At the HSE level, AlAuB4 (P6/mmm) shows a near-Fermi-level density of states (DOS, window half-width ≈ 0.2 eV) of 0.094 states/eV per atom.
At the HSE level, Ca3HfTiMnO9 (P3m1) shows a calculated E_g of 3.5 eV.
According to PET-OMAD-S (machine-learned potential), Zn3AsCl3 (Pm) has a K_0 of 28 GPa.
Measurements on LaF3 (P-3c1) find a band gap of 9.7 eV. According to HSEsol, LaF3 (P63/m) has a calculated E_g of 9.9 eV.
At the OFR2 level, Ti2VSSe5 (P3m1) (+1.5% shear strain between [11-20] and [1-100]) shows a total magnetic moment per atom of 0.1 Bohr magnetons per atom.
At the GGA-PBEsol level, Hf4TiAl3 (Fmmm) shows a ΔE_f of -0.3 eV per atom.
According to r²SCAN, Cs2SiS3 (C2/m) (+3% uniaxial strain along [100], other dimensions held) (remark: doubtful) has a reciprocal of the direction-averaged inverse hole effective mass of 2.358 m₀.
At the GGA-PBEsol level, MnCO3 (P2/c) (spins up-up-down) shows an average nearest-neighbour interatomic distance of 1.461 Å.
According to GGA-PBEsol, Ba4GeTeIBr (Imma) (Imma order with 100% unlike pairs) has a V/N of 40 Å3/atom.
At the DD-r2SCANH level, Ba2SnO4 (Fddd) shows an energy at which optical absorption first reaches 10 per micrometre of 6.206 eV, a R at 589 nm of 7.495 %, an index of refraction at 589 nm of 1.754, an extinction coefficient k at 589 nm of 0.000, an index of refraction at 193 nm of 2.153 and an extinction coefficient k at 193 nm of 0.204.
According to GGA-PBEsol, Sr2GaSe4 (P21/c) (remark: without LO-TO splitting) has a highest optical phonon frequency at Γ of 281 cm^-1.
At the MACE-MPA-0 (machine-learned potential) level, Nb2Co2SiGe (P-4m2) shows a C44 of 85.24 GPa, a Poisson's ratio (Hill) of 0.318, a speed of sound (longitudinal, polycrystalline) of 6.507 km s⁻¹, a polycrystalline shear wave velocity of 3.362 km s⁻¹ and a Debye temperature from elastic wave velocities of 449.4 K.
At the GGA-PBEsol level, Ba2MnSeO6 (P4/mmm) (remark: not the ground state; without LO-TO splitting) shows a highest optical phonon frequency at Γ of 461 cm^-1.
At the HSE level, an ultrathin sheet of CoCrS2Br2 (-2% uniaxial strain along the shortest lattice vector) shows a calculated E_g of 1.4 eV.
At the HSE level, V3Al (P4/mmm) shows a near-Fermi-level density of states (DOS, window half-width ≈ 0.2 eV) of 0.476 states/eV per atom and a mean Fermi speed of 4.329 10⁵ m/s.
At the GGA-PBEsol level, LiZrNiIn (P4/nmm) shows a C33 of 165.5 GPa, a C44 of 34.88 GPa, a Poisson's ratio (Hill) of 0.289, a speed of sound (longitudinal, polycrystalline) of 4.473 km s⁻¹, a polycrystalline shear wave velocity of 2.436 km s⁻¹ and a Debye temperature from elastic wave velocities of 317.8 K.